When MnNiGe (space group P63/mmc) (spins up-down-up-down) is calculated with PBEsol, the net moment is 0.00 μB per atom.

When trigonal Pb3STe2 (space group P3m1) is calculated with MACE-MPA-0 (machine-learned potential), the lowest optical phonon at the zone centre (negative if imaginary) is 15.72 cm⁻¹.

When Ba4Ni (space group Pm-3m) is calculated with MACE-MPA-0 (machine-learned potential), the shear modulus (Hill average) is 7.14 GPa, the Young's modulus (Hill average) is 18.28 GPa, the elastic constant C11 is 25.61 GPa, the elastic constant C12 is 8.00 GPa, the elastic constant C44 is 6.20 GPa and the Poisson's ratio (Hill average) is 0.280.

We ran HSE06 on orthorhombic CaRhFeAsP (space group Imm2) (shear strain of +0.75% between the [010] and [001] directions) and found that its computed band gap is 0.00 eV.

When rhombohedral MgLa2FeSe6 (space group R-3) is calculated with r2SCAN (remark: doubtful), the volume is 24.5 Å³ per atom.

We ran WC on FeIrNiAl (space group Pmmm) and found that its density of states within about 0.2 eV of the Fermi level is 0.859 states/eV per atom, its mean Fermi velocity is 2.824 10⁵ m/s, its spin polarisation near the Fermi level is -52.66 % and its largest spin moment on one atom is 2.638 μB.

We ran HSE06 on trigonal Pt2Pb3 (space group P-3m1) and found that its density of states within about 0.2 eV of the Fermi level is 0.420 states/eV per atom.

We ran r2SCAN+D3(BJ) on Ga7N3As4 (space group R3m) (at 16 GPa) and found that its density of states within about 0.4 eV of the Fermi level is 0.060 states/eV per atom.